Calculated properties

compound & system & theory & remark & result \\
\hline
O-site vacancy in a low-density amorphous InGaZnO4 model (4.75 g/cm³) & 168-atom supercell, sample 4, EF at the CBM, referenced to ½O2 & HISS & a learned potential made the glass; not checked against measurements & lowest defect formation energy over all sites, charge state +2 3.54 eV \\
an O vacancy in amorphous Ga-Zn oxide (Ga:Zn = 1:1) & 162-atom sample no. 1, Fermi level at the conduction band minimum, against ½O2 & HSE06 (relaxed in HSE06) & a learned potential made the glass; not checked against measurements & lowest defect formation energy over all sites, charge state +2 3.01 eV; lowest defect formation energy over all sites, charge state 0 2.91 eV \\
interstitial H in a non-crystalline In-Ga-Zn mixed oxide (In:Ga:Zn = 1:2:1 by moles of metal) & 171-atom supercell, sample 2, EF at the CBM, referenced to ½H2 & HSE & a learned potential made the glass; not checked against measurements; includes a lasting rearrangement of the glass & formation energy E_f at the most favorable site for OH with two neighboring trapped electrons at charge -1 -0.09 eV \\
H at an interstitial site in amorphous In-Ga oxide (In:Ga = 1:2 at. ratio) & 180-atom supercell, sample 8, EF at the CBM, referenced to ½H2 & HISS & a learned potential made the glass; not checked against measurements; includes a lasting rearrangement of the glass & formation energy E_f at the most favorable site for OH with two neighboring trapped electrons at charge -1 -0.30 eV \\